Simulation summary

* a Si dangling bond (backed by three Si) with added Br near the interface of SiO2 on Si0.75Ge0.25(001) strained to Si, 0.8 Å into the Si0.75Ge0.25 from interface 2: HSE (remark: one site in one model; shallow levels aren't counted; a lower structure may be missing) stable charge across the gap of Si0.75Ge0.25 0.00 e